| Compound | Space group | System | Theory | Remark | Result |
|---|---|---|---|---|---|
| Au4Al | P213 | - | N12 | - | density of states within about 0.4 eV of the Fermi level 0.268 states/eV per atom |
| 4H(a)-TaSe2 | - | bromine at the selenium position (Br_{Se}) (site 1 of 4), substitution level 1/24 | r2SCAN+D3(BJ) | - | density of states within about 0.4 eV of the Fermi level 0.612 states/eV per atom |
| Pt7Cu5 | C2 | Ga substituting for Pt (site 3 of 5), 1 in 21 | r²SCAN | - | density of states within about 0.4 eV of the Fermi level 0.779 states/eV per atom |
| SrPd2SnAs | Cmme | - | PBEsol | - | density of states within about 0.4 eV of the Fermi level 0.502 states/eV per atom |
| Co4CuNi3P4 | I-42m | - | vdW-DF2 | - | density of states within about 0.4 eV of the Fermi level 0.424 states/eV per atom |
| Hf3Te2 | I4/mmm | - | rVV10 | - | density of states within about 0.4 eV of the Fermi level 0.657 states/eV per atom |
| Ru3Co2NiCu2 | C222 | platinum at the ruthenium position (Pt_{Ru}) (next to 4 Co, 4 Cu and 4 Ru), substitution level 1/12 | PBEsol | doubtful | density of states within about 0.4 eV of the Fermi level 1.324 states/eV per atom; spin polarisation near the Fermi level -11.05 %; net spin moment of the cell 8.162 μB; largest spin moment on one atom 1.060 μB |
| Co2Al5 | P6_3/mmc | iron at the aluminum position (Fe_{Al}) (next to 6 Al and 6 Co), substitution level 1/20 | r2SCAN+rVV10 | - | density of states within about 0.4 eV of the Fermi level 0.314 states/eV per atom; spin polarisation near the Fermi level -9.27 %; net spin moment of the cell 4.277 μB; largest spin moment on one atom 2.816 μB |
| MoAlB4 | Immm | carbon at the boron position (C_{B}), substitution level 1/16 | r2SCAN+SOC | - | density of states within about 0.4 eV of the Fermi level 0.268 states/eV per atom |
| LaAl2Si2 | Fmmm | - | HSE06 | - | density of states within about 0.4 eV of the Fermi level 0.440 states/eV per atom |
| Pt3TeS3Se2 | P3m1 | - | MS0 | - | density of states within about 0.4 eV of the Fermi level 0.170 states/eV per atom |
| InGa2N2As | P3m1 | - | SCAN | - | density of states within about 0.4 eV of the Fermi level 0.076 states/eV per atom |